Computed values

Crystal, Space group, Case, measured, Functional, Result
cubic perovskite SrTiO3, -, "(001) biaxial strain, ε = -2%", -, LDA, "energy relative to the unstrained cell 13.67 meV/atom; mean in-plane stress, positive in tension -9.572 GPa"
MoSSe, -, "nanosheet, +2% in-plane biaxial strain", -, rSCAN, ionization potential 5.79 eV
SbI3, #162, -, "SbI3 (hexagonal, R-3): formation enthalpy = -100.4 kJ/mol (298 K)", PBE+D3(BJ), formation energy -0.67 eV/atom
Pd3Ni3GeSi2, #174, "(0001) biaxial strain, ε = -2%", -, SevenNet-0 (machine-learned potential), volume 12.9 Å³/atom